{"compound": "Li2HCl(11-20)", "space_group": "R-3m", "system": "8.3-Å-thick slab", "method": "HSE06@PBE", "electron affinity (EA) [eV]": 1.4}
{"compound": "GaIn2As2Sb(100)", "space_group": "I-4m2", "system": "6.4-Å-thick slab", "method": "vdW-DF2", "electron affinity (EA) [eV]": 4.8}
{"compound": "Hg2SiTe4", "space_group": "I-42m", "system": "(101) surface, 16.7 Å film", "method": "PBEsol", "electron affinity (EA) [eV]": 4.1}
{"compound": "BaSrW2O8", "space_group": "I-4m2", "system": "(100) surface, 3.9 Å film", "method": "r2SCAN", "electron affinity (EA) [eV]": 2.1}
{"compound": "Y2PdAs2", "space_group": "P63mc", "system": "(11-20) surface, 8.5 Å film", "method": "rMS-RPBEl", "electron affinity (EA) [eV]": 3.4}
{"compound": "LaMgNO(100)", "space_group": "Pca2_1", "system": "5.7-Å-thick slab", "method": "r2SCAN", "electron affinity (EA) [eV]": 1.5}
{"compound": "InAs (indium monoarsenide)", "space_group": "P4_2/mnm", "system": "(001)-oriented surface, 6.5-Å-thick slab", "method": "r2SCAN", "electron affinity (EA) [eV]": 4.6, "experiment": "InAs (phase not stated): electron affinity = 4.9 eV (vacuum-cleaved surface)"}
{"compound": "ordered Ba0.5Ca1.5Ge(110)", "space_group": "Pmc2_1", "system": "13.0-Å-thick slab", "method": "PBEsol", "electron affinity (EA) [eV]": 2.2}
{"compound": "ordered Hg0.5Zn0.5S", "system": "(11-20) slab, ~8 Å thick, indexed on the ordered crystal's axes", "method": "MS-B86bl", "electron affinity (EA) [eV]": 4.1}
{"compound": "ZnCsBr3(110)", "space_group": "C2/m", "system": "7.7-Å-thick slab", "method": "r2SCAN", "electron affinity (EA) [eV]": 2.0}
{"compound": "ordered Cd0.5Zn0.5O(010)", "space_group": "Pna2_1", "system": "6.9-Å-thick slab", "method": "HSEsol", "electron affinity (EA) [eV]": 4.4}
{"compound": "Pt2VSSe5", "space_group": "Cm", "system": "freestanding sheet, 1-layer", "method": "r2SCAN", "remark": "doubtful", "electron affinity (EA) [eV]": 5.0}
{"compound": "ZnHgBe2Se4(010)", "space_group": "Cm", "system": "7.7-Å-thick slab", "method": "r2SCAN", "electron affinity (EA) [eV]": 3.8}
{"compound": "CuScSSe(100)", "space_group": "C2/m", "system": "12.4-Å-thick slab", "method": "r2SCAN+D3(BJ)", "electron affinity (EA) [eV]": 4.0}
{"compound": "BaCa2Br6", "space_group": "P-31m", "system": "(11-20) surface, 11.0 Å film", "method": "PBEsol", "electron affinity (EA) [eV]": 2.6}
{"compound": "InCaO2Cl(100)", "space_group": "C2/m", "system": "5.4-Å-thick slab", "method": "r2SCAN", "electron affinity (EA) [eV]": 4.8}